Simulation summary

With HSE06 (relaxed in HSE06), we obtain for O interstitial in amorphous In-Ga-Zn-O (In:Ga:Zn = 2:3:1) (remark: a learned potential made the glass; not checked against measurements, and a related check on crystals missed) a SD of the effective U over sites of 0.42 eV.
With r²SCAN, we obtain for N on O's site in amorphous In-Zn oxide (In:Zn = 5:1) (remark: a learned potential made the glass; not checked against measurements, and a related check on crystals missed; a single hole may be bound too weakly) a SD of the effective U over sites of 0.51 eV.